When the fourth transition state in the aqueous cleavage of the Si-O bond of Si(CF3)(OH)2-OSiH3 (a cluster model of a low-k film or a silane's monolayer) by water (helped by H3PO4) (3 further explicit waters, etchant at 1 mol/L, associative path; at this point: Si-O breaks) is calculated with B3LYP-D4/C-PCM, the Si-O distance (bond to the leaving group) is 2.332 Å and the magnitude of the imaginary frequency is 128 cm-1.
When perovskite SrTiO3 with 4 Ba for Sr in 8 formula units (one quasi-random cell, (111) film at 0% biaxial strain, space group Cc, pseudocubic axes a ≤ b ≤ c, single domain at 0 K and fixed strain) is calculated with LDA (remark: the same calculation in r2SCAN+rVV10 missed its lab check; for one orientation of the dopants; the cell is polar, so this may be a frozen ferroelectric's response; omits the quantum motion that keeps real SrTiO3 non-polar), the mean static permittivity is 232, the static permittivity normal to the film is 267, the static permittivity along a is 219, the static permittivity along b is 239 and the static permittivity along c is 239.
When the elementary step Si$_2$H$_6$* → SiH$_3$SiH$_2$* + H* on CoSi(100) (Co/Si termination, CO precoverage 3.4 nm⁻²) (slab cell with a surface area of 1.17 nm²) is calculated with optB88-vdW//rev-vdW-DF2 (remark: the same calculation in rev-vdW-DF2 missed its lab check on clean surfaces' barriers; no saddle was found on the path; the clean surface's value is doubtful), the energy of the proposed path's top less that on the clean surface, both relative to the gas is -0.30 eV.
When an Y$_{Ge}$ center in α-quartz germanium(IV) oxide (charge +2, spin 3/2, about C1 symmetry, nucleus: O with 1 Ge at 1.71 Å and 1 Y at 1.98 Å, 2.96 Å from the atom with the most spin) is calculated with r2SCAN on HSE06 geometries (remark: a lower, rearranged state exists; a state with opposed spins is lower; the ground state is unsure; in a test radical the isotropic part was over 25% off the all-electron value), the isotropic ¹⁷O hyperfine coupling a is -4.32 MHz and the axial ¹⁷O hyperfine coupling b (A∥ = a + 2b) is -4.43 MHz.